Calculated properties

## splitting of surface-bound CH₃OH into surface-bound CH₂OH and H on the iridium (111) surface already carrying 1.9 cyclopentadienyl ligands per square nanometer, surface cell area 1.61 nm²
rev-vdW-DF2 results
remark: the layer has a lower arrangement that the search missed
d(C–H) at the transition state for the bond being cleaved: 1.53 Å
modulus of the imaginary harmonic frequency of the transition structure on a rigid slab: 781 1/cm
q_Bader(ads) at the TS: 0.03 e
ΔZPE‡ (forward): -0.12 eV

## CH₃OH* dissociation into CH₂OH* + H* on the Rh(111) surface at an acac coverage of 1.9 nm⁻², 1.57 nm² cell, acac: acetylacetonate
rev-vdW-DF2 results
remark: the barrier may be too high, as the path starts above the reactants' lowest state
d(C–H) at the transition state for the bond being cleaved: 1.55 Å
modulus of the imaginary harmonic frequency of the transition structure on a rigid slab: 814 1/cm
q_Bader(ads) at the TS: 0.08 e
ΔZPE‡ (forward): -0.19 eV

## the reaction Ru(CH2CHCHCH2)(PhEt)* + O* → Ru(CH2CHCHCH)(PhEt)* + OH* on Ru(0001) precovered with 7.5 O per nm², 1.59 nm² cell, PhEt: ethylbenzene
rev-vdW-DF2 results
remark: the barrier may be far too high, as the path may not begin at the reactant's lowest pose
d(C–H) at the transition state for the bond being cleaved: 1.45 Å
d(H–O) at the transition state for the incipient bond: 1.17 Å
modulus of the imaginary harmonic frequency of the transition structure on a rigid slab: 1179 1/cm
q_Bader(ads) at the TS: -0.32 e
ΔZPE‡ (forward): -0.14 eV

## CCHCHCHO* + O* -> CCHCHCO* + OH* on Pt (111)
rev-vdW-DF2 results
d(C–H) at the transition state for the bond being cleaved: 1.19 Å
d(H–O) at the transition state for the incipient bond: 1.56 Å
modulus of the imaginary harmonic frequency of the transition structure on a rigid slab: 232 1/cm
q_Bader(ads) at the TS: -0.94 e
ΔZPE‡ (forward): -0.09 eV